Calculated properties

At the r2SCAN+rVV10 level, PdRuF7 (Cccm) shows a ΔEf of -1.70 eV per atom.
At the r2SCAN meta-GGA level, orthorhombic TaCoSi (tantalum cobalt silicide) (Pnma) shows a ΔEf of -0.68 eV per atom.
At the r2SCAN+U level, CsFeF4 (P-62m) shows a total magnetic moment per atom of 0.00 μB per atom.
At the r2SCAN+rVV10 level, K2PdSb2 (Cmcm) shows a density of 4.67 g/cc, an energy relative to competing phases of 125 meV/atom, a cohesive energy per atom of 2.82 eV per atom and a total DOS at the Fermi energy of 0.40 per eV per atom.